Simulation summary

Compound; System; Theory; Remark; Result
gaseous Ni(CO)3(SMe2); name: tricarbonyl(dimethyl sulfide)nickel; r²SCAN-D4//ωB97X-D3(BJ); "not checked against measurements; the double hybrid and the other functionals disagree"; "IE_v 7.80 eV; AIE 7.68 eV; adiabatic electron affinity (optimised anion fragmented but still loosely held together) 0.73 eV"
gaseous Mo(cod); name: (1,5-cyclooctadiene)molybdenum; PBE0-D3(BJ)//ωB97X-D3(BJ); not checked against measurements; "IE_v 6.31 eV; electron affinity (vertical) 0.44 eV"
gaseous MoClBr2; name: dibromochloromolybdenum; PBE0-D3(BJ)//ωB97X-D3(BJ); not checked against measurements; "IE_v 8.92 eV; AIE 8.74 eV; electron affinity (vertical) 1.94 eV; adiabatic electron affinity Eea 2.55 eV; vertical detachment energy of the anion 3.12 eV"
gaseous Ni(CO)2(NH3); name: amminedicarbonylnickel; r²SCAN-D4//ωB97X-D3(BJ); "not checked against measurements; the double hybrid and the other functionals disagree"; "IE_v 7.58 eV; AIE 7.26 eV"